DFT results

The (100) surface of Ti2VO4 (Fdd2) (11.8 Å film) was studied in SevenNet-l3i5 (machine-learned potential), where its surface energy γ equals 1.1 J/m^2.
The Zn_{Ni} defect in O1-nickel(IV) oxide (16.7% Zn-doped) was studied in LDA (VWN)+U, where its total magnetic moment per cell equals 2 μ_B and its maximum spin magnetic moment on a single atom equals 0.253 μ_B.
RhPt4 (R-3m) was studied in SCAN+rVV10, where its N(E) within ~0.4 eV of EF equals 1.468 states/eV per atom.
Ni4Zr3Ge4 (No. 71) was studied in SG4, where its N(E) within ~0.4 eV of EF equals 0.441 states/eV per atom.
the (110) AlNiPdTi surface (No. 216) (slab thickness = 12.8 Å) was studied in DFT-PBEsol, where its surface energy γ equals 1.8 J/m^2.
AgNiTi4 (No. 123) was studied in DFT-r2SCAN, where its average volume per atom equals 16 Å3/atom.
Within DFT-HSE06, the (010) AlSr2GeP surface (No. 11) (slab thickness = 12.7 Å) is found to have an ionization potential (IP) of 3.6 eV.
In11CdSc2Y2 (No. 107) (intermediate pair) was studied in r2SCAN+SOC (remark: doubtful: the reference from which the result counts may be unsound), where its pair binding energy (negative = bound) equals -0.152 eV.
The Co_{Cu} defect in TaCu3S3Te (No. 160) (substituted fraction x = 1/12) was studied in DFT-r2SCAN, where its unit-cell parameter a equals 8.039 Å, its lattice parameter c equals 9.403 Å, its avg. dopant–NN distance (6 neighbors) equals 2.540 Å and its change in cell volume per atom equals -0.244 %.
the (100) ordered In0.2Ga0.8Sb surface (No. 82) (slab thickness = 9.8 Å) was studied in DFT-HSE06, where its ionization potential (IP) equals 5.0 eV.
the (10-10) IrSc6Sb2 surface (No. 189) (slab thickness = 13.2 Å) was studied in DFT-PBEsol, where its theoretical energy band gap equals 0.0 eV.
Within DFT-PBEsol, Lu substituting for Ba (6-fold site) in Ba3MoO6 (C2/m) (1 in 12) is found to have a ΔE_sub of -2.2 eV.